First-principles data

We ran r²SCAN+rVV10 on the reaction Zr(NMe2)4 → Zr(NMe2)3* + NMe2* (Zr(NMe2)4 = tetrakis(dimethylamido)zirconium) at a full inhibitor layer of (dimethylamino)trimethylsilane (bound by SiMe3(NMe2) → SiC5H14N* + ½ H2; 2.0 per nm²) on clean W(110) surface (slab cell with a surface area of 1.48 nm²) (remark: other bonds change too; the inhibitors move aside, over an unknown barrier) and found that its Bader charge of the reacting W atom at the transition state is 0.46 e, its Bader charge of the reacting Zr atom at the transition state is 2.27 e and its Bader charge of the reacting N atom at the transition state is -1.23 e.
We ran r²SCAN+rVV10 on Al cluster with 4 atoms on H-covered Si(111), at one H per top Si atom (unreacted adsorbed state) (remark: this method missed its lab check; rests on an intact structure that is metastable against reacting with the surface; the flat form may be barely stable, or a saddle; the heaped form may be barely stable, or a saddle; the flat form isn't level) and found that its energy of the heaped or upright form less the flat-lying form is 0.44 eV.
We ran PBEsol on HSE06 geometries on substitutional zirconium on the silicon site complexed with interstitial oxygen (Zr_Si–O_i) in α-quartz silicon(IV) oxide [P3_221, No. 154] (net charge +2, spin quantum number 1, approx. C1 local symmetry) and found that its net spin on all the O atoms is 1.97 electrons, its net spin on all the Si atoms is 0.03 electrons and its net spin on all the Zr atoms is 0.00 electrons.
When an O atom (neighbours Ga at 1.88 Å (which has 4 O), Ga at 1.94 Å (4 O), Zn at 2.18 Å (4 O), In at 2.31 Å (5 O); 2.68 Å from the defect) at an O vacancy (charge +2; the missing O was bonded to 1 In, 2 Ga and 1 Zn; nearest metals In at 2.2 Å, Zn at 2.4 Å, Ga at 2.5 Å, Ga at 2.8 Å and In at 3.1 Å) in melt-quenched amorphous InGaZnO4 (quench rate 3 K/ps) is calculated with LAK with a full core hole on r²SCAN geometries (remark: such values missed their lab check; a learned potential made the glass), the shift of the onset of the O K-edge absorption (relative to the same atom without the defect) is -0.06 eV and the shift of the centroid of the O K-edge absorption (relative to the same atom without the defect) is -0.04 eV.
When an O vacancy with added NH near the a-Al2O3/a-InGaZn4O7 interface (within non-crystalline Al2O3, 0.1 Å from interface no. 1) is calculated with HSE06 (remark: one site in one model; the passivant doesn't stay bonded at the defect; this method missed its lab check), the isotropic N-14 hyperfine coupling of the atom with the most spin (charge state +1) is 21.9 MHz.
We ran rev-vdW-DF2 on Rh(100) with one top-layer Rh atom replaced by W (remark: this method missed its lab check on pure metals) and found that its substitution energy (W taken from solid W, Rh returned to solid Rh) is -0.13 eV and its segregation energy (from the like site 3.7 Å deep, negative if this site is favored) is 0.75 eV.
We ran HSE06 on r²SCAN+rVV10 geometries on h-BN-like AlN with 8.33% Dy substitution on the cation sublattice, layers constrained to be planar (fully relaxed, single Al44Dy4N48 SQS) (remark: this method missed its lab check; 4f levels left out) and found that its calculated band gap (counting any defect levels) is 4.02 eV.
When Au adatom on free-standing 1H-MoSe2 monolayer with a Mo monovacancy is calculated with RPBE on r²SCAN+rVV10 geometries (remark: not checked against measurements; leaving the opening costs more), the barrier to pass through the sheet from where it lands is 0.01 eV.
We ran scalar-relativistic r²SCAN on an isolated pair of neutral Rb and Te atoms (lowest electronic state found) and found that its highest occupied orbital energy (1.3 Å apart) is -2.85 eV, its highest occupied orbital energy (1.4 Å apart) is -2.84 eV, its highest occupied orbital energy (1.5 Å apart) is -2.82 eV, its highest occupied orbital energy (1.6 Å apart) is -2.82 eV, its highest occupied orbital energy (1.8 Å apart) is -2.85 eV and its highest occupied orbital energy (2 Å apart) is -3.24 eV.
We ran rev-vdW-DF2 on the reaction H2* + F* → HF* + H* on Ru(0001) precovered with 5.9 I per nm² (lateral cell area: 1.02 nm²) (remark: the barrier may be too high, as the path starts above the reactants' lowest state) and found that its H-H distance in the transition state (breaking bond) is 0.99 Å, its H-F distance in the transition state (forming bond) is 1.26 Å, its magnitude of the transition state's imaginary frequency (rigid slab) is 728 cm-1, its net Bader charge on the adsorbate in the transition state is -0.52 e and its zero-point correction to the forward barrier is -0.03 eV.
When one Xe atom in hydrogen-free silicon oxycarbide glass with 9 atomic percent carbon (simulated as Si42C10O64) is calculated with transition-state theory on rev-vdW-DF2 on r²SCAN+rVV10 geometries (remark: not checked against measurements; the glass is a bond-switching model; may hold only below about 10^3 Pa; uncertain by an order of magnitude or more; a real film may be far more permeable; in some cells the top is approximate, as no saddle converged), the log10 of the permeability in mol/(m s Pa) (dilute gas, 25 °C, median over 5 cells) is -51.0.
We ran r²SCAN+rVV10 on isolated Cs atom on a suspended pristine 1H-WSe2 monolayer (remark: not checked against measurements) and found that its barrier to pass through the sheet from where it lands is 11.62 eV.
When boron-doped wurtzite Al0.67Sc0.33N (8.33% of cation sites) ((0001) epitaxial film, 0% biaxial strain, alloy modeled by one Al28Sc16B4N48 SQS) is calculated with r²SCAN+rVV10, the effective coordination number of N is 3.1 and the mean bond length of N is 1.843 Å.
When SnO2 (P42/mnm) with a substitutional hafnium concentration of 1.1×10²¹ cm⁻³ (4.17% of the tin positions) (periodically repeated neutral dopants, lattice constants fixed at the undoped r2SCAN values) is calculated with r2SCAN (remark: not checked against measurements), the mean linear lattice strain if the cell were freed is 0.040 %, the lattice strain along c if the cell were freed is 0.012 %, the lattice strain perpendicular to c if the cell were freed is 0.054 %, the linear lattice strain per dopant density is 0.35 Å³ and the calculated change in the band gap from the dopants' lattice strain alone is -0.013 eV.
When a surface O atom (bonded to 3 Al, and to Al of the adsorbate; level with the adsorbate-free surface's top heavy atom; one of 3 alike) beside reacted AlHMe2 (split into CH3Al (on O), H (on Al) and CH3 (on Al)) on bare α-Al2O3(0001) (coverage 0.73 per nm²) is calculated with r²SCAN on r²SCAN+rVV10 geometries (remark: other products may be lower), the Bader charge of O (ground state) is -1.70 e, the Bader charge of O (with the core hole, counting its charge) is -0.98 e and the range of the initial-state O 1s shifts over the like atoms (highest less lowest) is 0.25 eV.
When the reaction Mo(C6H6)* + H2 → MoH(C6H6·H)* on amorphous Si3N4 with 4.3 NH2 and 4.3 NH per nm², carrying the product of Mo(C6H6)2 → Mo(C6H6)* + C6H6 (slab cell with a surface area of 1.16 nm²) is calculated with HSE06-D3(BJ)//r²SCAN+rVV10 (remark: not checked against measurements; a lower path may exist; includes a rearrangement of the surface; its edge-sharing tetrahedra may be unusually reactive; one patch of a glass that a learned potential made; the adsorbed molecule has a nearly broken bond; the precursor's own reaction is doubtful; the slab has a lower form), the activation barrier (from the adsorbed state) is 0.83 eV.